Computed values

We ran r2SCAN+rVV10 on Cu_{i} in h-boron nitride in P63/mmc, no. 194 (remark: the spin is unsure; a lower state may be missing) and found that its no. of unpaired e⁻ (charge +1) is 0.0, its no. of unpaired e⁻ (charge 0) is 1, its no. of unpaired e⁻ (charge -1) is 0.0 and its on-site magnetic moment of Cu in the 0 charge state, integrated over the PAW sphere is 0.25 Bohr magnetons. When an O atom (bonded to 1 In and 2 Ga; 3.57 Å from the defect) at an O vacancy (charge +2; the missing O was bonded to 1 In and 2 Ga; nearest metals Ga at 2.1 Å, In at 2.1 Å, Ga at 2.6 Å, Ga at 3.0 Å and In at 3.5 Å) in non-crystalline In–Ga–Zn oxide with [In]:[Ga]:[Zn] = 1:4:1 is calculated with LAK on r2SCAN geometries (remark: such values missed their lab check; a learned potential made the glass), the NQCC C_Q for ¹⁷O is 4.21 MHz. When Ti on Hf's site next to interstitial Li in monoclinic HfO2 in P21/c (charge 0, spin 1/2, about C1 symmetry, nucleus: O with 1 Ti at 2.12 Å and 3 Hf at 2.13 to 2.22 Å, 2.12 Å from the atom with the most spin) is calculated with DFT-HSE06, the ¹⁷O principal hyperfine coupling constant (smallest in magnitude) is -1.71 MHz, the intermediate-magnitude principal value of the ¹⁷O hyperfine tensor is 3.34 MHz, the largest-magnitude principal value of the ¹⁷O hyperfine tensor is 4.21 MHz and the core-polarization contribution to the ¹⁷O isotropic hyperfine coupling constant is 0.49 MHz. When an ordered monolayer of the phosphonic acid C7H9O3P (R-PO(OH)2 → RPO3H* + ½ H2, R = benzyl) on bare NiAl(110) (4.33 molecules per nm², 2 per cell) is calculated with BEEF-vdW on rev-vdW-DF2 geometries (remark: this kind of calculation missed its lab check; such changes were mostly too negative), the work function shift relative to the uncoated surface is -1.61 eV. When gaseous LaCp2 (name: bis(cyclopentadienyl)lanthanum) is calculated with ωB97M-V//ωB97X-D3(BJ) (remark: a ground state's spin is unsure; spin-contaminated), the lanthanum 6s content of the orbital containing the added electron in the relaxed negative ion is 49 %, the lanthanum 5d content of the orbital containing the added electron in the relaxed negative ion is 16 %, the fraction of the relaxed anion's excess-electron orbital outside the occupied free-atom shells is 30 % and the RMS orbital radius of the additional electron in the relaxed negative ion is 3.6 angstrom. We ran HSE06 ΔSCF on r2SCAN+rVV10 geometries on a C atom (in C2H8NSi; bonded to 3 H and N; one of 2 alike) of reacted SiH3(NMe2) (split into C2H8FNSi (with F from the slab, with no bond to the surface) and H (on Si)) on fluorine-passivated Si(100)-2×1 surface with a single F on every dimer atom (coverage 0.85 × 10¹⁴ cm⁻²) (remark: its lab check passed, but had no case like this; other products may be lower) and found that its C 1s core-level binding energy (CLBE, from the surface's pre-adsorption vacuum level, aligned to one measured peak) is 291.45 eV. When bond scission in Ir(CH2CHCH2)3* to give Ir(CH2CHCH2)2* and CH2CHCH2* on Ir(111) with a pre-existing NH adlayer of density 5.6 nm⁻² (1.61 nm² surface supercell) is calculated with rev-vdW-DF2 (remark: this method missed its lab check on clean surfaces' barriers; the layer has a lower arrangement that the search missed; the search may have missed a lower arrangement of the layer; any barrier to entering the layer is left out; no saddle, and the path may rise further), the top of the proposed energy profile, with the gas-phase reactant as the zero of energy is -0.02 eV. We ran DFT-PBEsol on a single Ni atom adsorbed on Ta(110) at a biaxial strain of −3% (remark: the same calculation in r2SCAN+rVV10 missed its lab check on metal adatoms) and found that its adatom adsorption energy E_ads (gas-phase atom as zero, negative if bound) is -5.581 eV. When the etch reaction MgF2(s) + 2 iPrOH(g) → Mg(OiPr)2(g) + 2 HF(g) of periodic bulk crystal of MgF2 in P42/mnm is calculated with ωB97M-V//r2SCAN+rVV10 (remark: only r2SCAN+rVV10 has a lab check's verdict), the overall reaction energy per atom removed is 5.49 eV. We ran r2SCAN on HSE06 geometries on Al on La's site next to N on O's site in hexagonal La2O3 in P-3m1 (charge +2, spin 1/2, on the O site with 4 La at a mean 2.39 Å, about C1 symmetry, nucleus: O with 5 La at 2.42 to 2.98 Å, 3.14 Å from the atom with the most spin) (remark: in a test radical the isotropic part was over 25% off the all-electron value) and found that its isotropic ¹⁷O hyperfine constant A_iso is -7.85 MHz and its anisotropic part b of the ¹⁷O hyperfine interaction (A∥ = a_iso + 2b) is -4.69 MHz. We ran transition-state theory on r2SCAN+rVV10 on one He atom in amorphous silicon nitride with excess silicon and 13 at.% incorporated H (SiN:H, simulated as Si52N56H16) (at one cell's bottleneck, in a ring of 9 Si and 5 N atoms, centred 1.33 Å from the nearest atom of the undisturbed glass, closest contact He to H 1.87 Å) (remark: not checked against measurements; the glass is a bond-switching model; uncertain by an order of magnitude or more; a real film may be far more permeable) and found that its cell-specific log10 permeability (mol/(m s Pa), dilute gas, T = 25 °C) is -30.6, its cell-specific log10 permeability (mol/(m s Pa), dilute gas, T = 200 °C) is -24.2 and its cell-specific log10 permeability (mol/(m s Pa), dilute gas, T = 400 °C) is -21.0. When an O atom (of a hydroxyl; neighbours Zn at 2.06 Å (which has 4 O), Zn at 2.14 Å (5 O), Ga at 2.15 Å (5 O); H at 0.970 Å; 0.97 Å from the defect) at interstitial H (charge +1; as a hydroxyl; nearest metals Zn at 2.5 Å, Zn at 2.5 Å, Ga at 2.7 Å, Zn at 2.9 Å and Zn at 3.3 Å) in a-Ga-Zn-O (cation ratio Ga:Zn = 1:5) is calculated with DFT-r2SCAN (remark: not checked against measurements; a learned potential made the glass; without the cell's charged background, about 0.2 eV higher per unit of positive charge; with the core hole its sign may differ), the initial-state chemical shift of the O 1s binding energy from its mean in the defect-free film is 1.47 eV and the initial-state O 1s core-level binding energy shift relative to the same atom in the defect-free structure is 1.55 eV. We ran HSE06 on r2SCAN geometries on a Ga atom (bonded to 5 O; 3.90 Å from the defect) at an O vacancy holding two H (charge 0; as two H on metals; the missing O was bonded to 3 Ga; nearest metals Ga at 1.9 Å, Ga at 2.0 Å, Ga at 2.1 Å, Ga at 3.7 Å and Ga at 3.9 Å) in amorphous In-Ga oxide (In:Ga = 1:5) (remark: such values missed their lab check; a learned potential made the glass) and found that its C_Q(⁷¹Ga) is -26.6 MHz. We ran r2SCAN+rVV10 on a shorted capacitor of wurtzite Al0.67Sc0.33N (0001) between Ti-ended TiN(111) electrodes (8 cation planes thick, ordered alloy with zigzag chains of the rarer cation, rock-salt TiN strained to fit the film, single domain, with Mg in place of all the outermost cations at its top interface, polarized away from the top interface, at the interface that the polarization points toward) (remark: not checked against measurements; the electrode is strained by up to 5.6%) and found that its areal density of contacts between scandium in the film and titanium in the electrode is 25.3 per nm², its minimum Sc(film)–Ti(electrode) interatomic distance d_min is 2.79 angstrom, its average Sc(film)–Ti(electrode) bond length is 3.69 angstrom, its areal density of contacts between aluminum in the film and titanium in the electrode is 21.7 per nm², its minimum Al(film)–Ti(electrode) interatomic distance d_min is 2.99 angstrom and its average Al(film)–Ti(electrode) bond length is 3.01 angstrom. We ran r2SCAN-D4//ωB97X-D3(BJ) on the gas-phase ligand exchange Ir(EtCp)(cod) + AlCl3 → Ir(cod)Cl + Al(EtCp)Cl2 (cod: 1,5-cyclooctadiene) (remark: not checked against measurements) and found that its enthalpy of reaction at 298 K is 139.7 kJ mol⁻¹. We ran HSE06 (relaxed in HSE06) on an O vacancy in amorphous In-La oxide (In:La = 5:1) (mean over sites, Fermi level at the conduction band minimum, against ½O2) (remark: a learned potential made the glass; not checked against measurements; some of its traps are shallow in r2SCAN, and may ionise in a larger cell; at some sites another trap is over 1 eV lower) and found that its formation energy in charge state 0 is 3.67 eV. When (Mg, Ta)-codoped t-Hf0.5Zr0.5O2 (P42/nmc) with dopants on 6.25% and 12.5% of cation sites, respectively (fully relaxed, single Hf13Zr13Ta4Mg2O64 SQS) is calculated with r2SCAN+rVV10 (remark: the tetragonal cell is distorted, and is tetragonal only on average), the ECN of Mg is 4.9, the average first-shell bond length of Mg is 2.060 angstrom, the ECN of O is 3.2 and the average first-shell bond length of O is 2.113 angstrom. We ran r2SCAN+rVV10 on the reaction Si2Cl6(g) → SiCl3* + SiCl3* (dissociative adsorption; the two halves go to opposite ends of two neighbouring dimers) at whichever two nearby dimer atoms give the lowest path (bare Ge and bare Ge) on clean (001) surface of germanium with 2×1 periodicity (surface cell area 2.56 nm²) (remark: not checked against measurements) and found that its product energy referenced to the separated reactants is -2.18 eV. When a 0°-aligned WS2 bilayer undergoing interlayer slip from AbA-BcB to AbA-CaC stacking (with -1% biaxial strain applied, stacking notation starts at the bottom, capitals mark anions) is calculated with rev-vdW-DF2 (remark: not checked against measurements), the maximum interlayer shear stress is 483 MPa. We ran r2SCAN+rVV10 on a Pca2_1 Hf0.5Zr0.5O2(111) ferroelectric capacitor with Pt(111) electrodes under short-circuit boundary conditions (6 cation planes thick, ordered alloy, fcc Pt strained to fit the film, abrupt single-domain model, polarization counted from cubic fluorite, with Si in place of all the outermost cations at its top interface, polarized away from the top interface, at the interface that the polarization points toward) (remark: not checked against measurements; an electrode reconstructed; the film became distorted at an interface) and found that its areal density of contacts between oxygen in the film and platinum in the electrode is 6.6 per nm², its minimum O(film)–Pt(electrode) interatomic distance d_min is 2.06 angstrom, its average O(film)–Pt(electrode) bond length is 2.13 angstrom, its areal density of contacts between zirconium in the film and platinum in the electrode is 13.3 per nm², its minimum Zr(film)–Pt(electrode) interatomic distance d_min is 2.89 angstrom and its average Zr(film)–Pt(electrode) bond length is 3.29 angstrom. When the (Li_{i}–Zn_{Ga}) defect complex in monoclinic gallium sesquioxide (charge +2, spin 1, on the Ga site with 4 O at a mean 1.84 Å, about Cs symmetry, nucleus: Ga with 6 O at 1.92 to 2.06 Å, 2.02 Å from the atom with the most spin, mean of 2 alike) is calculated with DFT-HSE06 (remark: the isotropic part lacks core polarization), the ⁶⁹Ga isotropic hyperfine coupling is -29.0 MHz and the anisotropic part (A∥ − a_iso)/2 of the ⁶⁹Ga hyperfine interaction is 0.21 MHz. We ran optB88-vdW//rev-vdW-DF2 on CH3OH adsorbed on Ru(0001) with a precoverage of 5.9 CO nm⁻² (1.02 nm² surface supercell) (remark: the same calculation in rev-vdW-DF2 missed its lab check on clean surfaces) and found that its adsorption energy, with more negative values meaning stronger binding is -1.07 eV and its E_ads − E_ads(clean surface), positive if weaker is -0.28 eV. When Ga_As near the interface of Al2O3-capped, cation-terminated In0.5Ga0.5As(001) (Al2O3 on the lower cation-terminated (001) side of In0.5Ga0.5As, interface 2, site 0.7 Å into the In0.5Ga0.5As with a coordination shell of 2 Ga and 2 In) is calculated with TASK (remark: one site in one model; includes a wider rearrangement of the stack; not converged with the cell's size; its depth differs with its charge; the same calculation in HSE06 missed its lab check), the U_eff (q = -1) is -0.04 eV. When La_{Al} in AlCTi2 in P63/mmc, no. 194 is calculated with DFT-r2SCAN (remark: not checked against measurements), the heat of solution of lanthanum (references: bulk La and bulk Al) is 2.02 eV. When a single Mo-for-Co substitution 1.9 Å under the mixed Co–Si termination of CoSi2(110) (molybdenum relaxes away from the ideal site) is calculated with BEEF-vdW on rescaled rev-vdW-DF2 geometries (remark: the same calculation in rev-vdW-DF2 missed its lab check on pure metals; metastable, as the impurity lies lower away from the site), the Mo-on-Co substitutional formation energy E_form with chemical potentials from the elemental solids (Co ferromagnetic) is 1.65 eV. When the removal of one surface atom as CO2(g) on 4H-SiC(000-1) surface with every top C atom bearing one H, once 6.1 O/nm² have been adsorbed (surface unit cell of 0.98 nm²) is calculated with HSE06//r2SCAN+rVV10 (remark: not checked against measurements; a rebuilt layer, which a real surface needn't reach; an upper bound; on the hexagonally stacked one of this polytype's two terraces; this coverage is unstable against its neighbours, or a lower structure was missed), the energy required for removal at the least strongly held site found, any ligands being taken from the surface is -0.41 eV. We ran r2SCAN+rVV10 on r2SCAN geometries on cleavage through a sheet of interstitial H in the (100) plane of copper (Cu) in Fm-3m, no. 225 (H areal density 3.92 nm⁻², i.e. 1 per 4 in-plane primitive cells, uncharged cell, interlayer spacing 1.79 Å at the cut) (remark: not checked against measurements) and found that its change in the work of rigid separation from the pure host value, per hydrogen atom is -0.52 eV, its critical stress σc for rigid cleavage, estimated at the r²SCAN peak-stress opening is 23.2 GPa and its relative change in maximum cleavage stress with respect to the pristine crystal, estimated at the separation where the r²SCAN traction peaks is -8.2 %. We ran DFT-HSE06 on the (F_{O}–F_{O}) defect complex in sinoite (disilicon dinitride oxide) (energetically preferred configuration in each charge state) (remark: the pair may not be bound; not checked against measurements) and found that its lowest principal value of the elastic dipole tensor for q = +2, EF = E_VBM (positive = expansive) is -8.8 eV, its intermediate principal double-force moment of the defect (elastic dipole, positive = expansive), charge +2, Fermi level at the top of the valence band is -0.6 eV and its elastic dipole tensor, max. principal value (q = +2, EF at VBM, > 0 for expansion) is 3.2 eV. When sulfur at the coincidence-lattice interface of ruthenium (0001) with the nitrogen-terminated (111) face of TiN (solute coverage 1 atom per 1.01 nm², 16:13 coincidence cell, 13.9° rotation, TiN strained 0.3% and 0.3%) is calculated with DFT-r2SCAN (remark: this method missed its lab check; an idealized interface, with no sites tried inside the TiN), the solute-induced change in the work of separation per solute atom in the Rice-Wang model, solute on the TiN side after fracture (negative = embrittling) is 0.35 eV and the solute effect on work of separation, ΔW_sep per unit area, solute on the TiN cleavage surface is 0.06 J m-2. We ran PBEsol on HSE06 geometries on the (V_{Al}–Y_{Al}) defect complex in α-aluminum(III) oxide (charge 0, spin 1/2, about C1 symmetry, nucleus: Y with 7 O at 2.09 to 2.83 Å, part of the defect, 7.11 Å from the atom with the most spin) (remark: a lower, rearranged state exists; the isotropic part lacks core polarization) and found that its ⁸⁹Y Fermi contact coupling a_iso is 0.10 MHz and its A_dip(⁸⁹Y) (A∥ = A_iso + 2A_dip) is -0.11 MHz. We ran DFT-r2SCAN on an O atom (bonded to 2 Ga and 1 Zn; 2.51 Å from the defect) at interstitial H (charge -1; as H on metal; nearest metals Zn at 1.7 Å, Ga at 1.7 Å, Zn at 2.5 Å, Ga at 2.9 Å and Ga at 3.1 Å) in a-Ga-Zn-O (cation ratio Ga:Zn = 5:1) (remark: not checked against measurements; a learned potential made the glass; usually not the lowest form at this charge; without the cell's charged background, about 0.2 eV higher per unit of positive charge; with the core hole its sign may differ) and found that its initial-state chemical shift of the O 1s binding energy from its mean in the defect-free film is -0.04 eV and its initial-state O 1s core-level binding energy shift relative to the same atom in the defect-free structure is -0.29 eV. We ran DD-r2SCAN on Fe_{Zn} in sphalerite zinc telluride (total spin moment of 4 μB in the 0 charge state and 3 μB in the -1 charge state) (remark: such values missed their lab check) and found that its photon energy of vertical emission on electron capture at charge 0, if radiative is 0.50 eV, its vertical optical transition energy for electron ionization at q = -1 is 0.78 eV, its Eem for hole capture at q = -1 (vertical, if radiative) is 1.71 eV and its vertical optical transition energy for hole ionization at q = 0 is 1.99 eV.